First-principles data

crystal & case & theory & remark & result \\
\hline
B/P co-doped amorphous silica (3 B and 2 P per 14 Si, Si$_{28}$B$_6$P$_4$O$_{75}$ supercell) & reaction B-O + HCl → B-Cl + H-O of one molecule with one B-O bond, at one 1.38 Å bond picked as typical, with the attacked B bonded to 3 O, and the leaving O to 1 B and 1 P at an angle of 142° to the bond, before the molecule comes & r2SCAN+rVV10 & the glass is a bond-switching model & Bader charge of the attacked B 2.43 e; Bader charge of the leaving O -1.59 e \\
a-SiBCN (8 at.% H, Si$_{28}$B$_{24}$N$_{54}$C$_8$H$_{10}$ supercell) & reaction B-C + H2 → B-H + H-C of one molecule with one B-C bond, at one 1.61 Å bond picked as typical, with the attacked B bonded to 2 N and 1 C, and the leaving C to 1 B and 3 Si at angles of 102°, 110° and 132° to the bond, with the molecule beside it, before it reacts & r2SCAN+rVV10 & the glass is a bond-switching model & Bader charge of the attacked B 2.17 e; Bader charge of the leaving C -2.75 e; Bader charge of the molecule's attacking H 0.02 e; Bader charge of the transferred H -0.02 e \\
amorphous sp²-bonded BN & reaction B-N + NH3 → B-NH2 + H-N of one molecule with one B-N bond, at one 1.51 Å bond picked for a low transition state and for a low product, with the attacked B bonded to 3 N, and the leaving N to 3 B at angles of 105° and 135° to the bond, at the transition state & r2SCAN+rVV10 & the glass is a bond-switching model; the highest of 2 saddles & Bader charge of the attacked B 2.28 e; Bader charge of the leaving N -2.11 e; Bader charge of the molecule's N -1.55 e; Bader charge of the transferred H 0.49 e \\
BSG (Si$_{30}$B$_8$O$_{72}$, B:Si = 4:15) & reaction B-O + HF → B-F + H-O of one molecule with one B-O bond, at one 1.36 Å bond picked as typical, with the attacked B bonded to 3 O, and the leaving O to 1 B and 1 Si at an angle of 125° to the bond, with the molecule beside it, before it reacts & r2SCAN+rVV10 & the glass is a bond-switching model & Bader charge of the attacked B 2.42 e; Bader charge of the leaving O -1.61 e; Bader charge of the molecule's F -0.79 e; Bader charge of the transferred H 0.75 e \\